Calculated properties

Crystal; Symmetry; measured; Theory; Result
Fe2Na4O5; P2_1/c; -; r2SCAN+U; "hole effective mass along b 2.4 m_0; hole eff. mass (14° from c) 6.6 m_0; hole effective mass at 14° from the normal to the bc plane 22 m_0"
Cr3MnNa3Se8; R-3m; -; r²SCAN; "Mn 3d electron count per atom (filled states) 5.3; manganese 3d band centre (filled states only, valence band top at zero) -3.49 eV; Cr 3d electron count per atom (filled states) 4.7; chromium 3d band centre (filled states only, valence band top at zero) -2.21 eV; Se 4p electron count per atom (filled states) 4.8; selenium 4p band centre (filled states only, valence band top at zero) -2.75 eV"
ULi2K2Se4; C2/m; -; r2SCAN+rVV10; cell volume per atom 25.9 Å3/atom
ZnV2O(PO4)2; Pnma; -; r2SCAN+U; "energy above hull (E_hull) 56 meV per atom; ρ_calc 3.89 g/cm³"
ZrRu3B2; P6/mmm; -; r²SCAN; "mean Bader charge on zirconium atoms 1.62 e; mean Bader charge on ruthenium atoms -0.38 e; mean Bader charge on boron atoms -0.24 e"
Zn2Au2La3Ge4; Immm; -; r²SCAN; "Drude plasma frequency 2.76 eV; Fermi velocity v_F (rms) 4.12 ×10⁵ m/s; ρ_0 × λ 31.1 ×10⁻¹⁶ Ω m²; lowest free-carrier plasma energy 1.80 eV; largest principal value of ω_p 3.25 eV; resistivity–mean free path product along the best axis 20.8 ×10⁻¹⁶ Ω m²"
InRh5Mg6; Immm; -; r²SCAN; "mean Bader charge on magnesium atoms 1.58 e; mean Bader charge on rhodium atoms -1.79 e; mean Bader charge on indium atoms -0.52 e"
Ag3F8; P2_1/c; -; r²SCAN; magnetic moment per atom 0.00 μB per atom
InPdKCl6; P312; -; r2SCAN+rVV10; CBM effective mass 15.00 m_0
CrMnF4; P2_1/c; -; r2SCAN+U; "shear modulus G 26.3 GPa; Young's modulus 71.2 GPa; Poisson ratio 0.36; ρ_calc 3.88 g/cm³; K 80.7 GPa; universal elastic anisotropy index 3.3"
Ba3Be2B5O13H; Cm; -; r²SCAN; "electron density-of-states effective mass 0.68 m_0; 300 K effective density of conduction-band states N_C 1.4e+19 cm^-3; energy offset of the second conduction band from the first 1.15 eV; valence-band hole effective mass 3.6 m_0; effective hole mass for density of states calculations 3.3 m_0; effective density of states in the valence band at 300 K 1.5e+20 cm^-3"
VPrO3; P2_1/c; VPrO3 (perovskite, Pnma): density = 6.759 g/cm³ (from unit-cell volume); r2SCAN+U; "shear modulus G 78.3 GPa; Young's modulus 206 GPa; Poisson ratio 0.31; ρ_calc 6.62 g/cm³; K 182 GPa; universal elastic anisotropy index 0.34"